Computed values

Task: estimate the r2SCAN result for oxygen on the carbon site (site 1 of 3) in ordered W0.8Mo0.2C (No. 187) (20% O).
Answer: density of states within about 0.4 eV of the Fermi level 0.168 states/eV per atom

Q: What does TM give for bismuth on the antimony site (site 1 of 2) in scandium tin antimonide Sc8SnSb5 (No. 82) (1 in 10)?
A: The density of states within about 0.4 eV of the Fermi level is 0.923 states/eV per atom.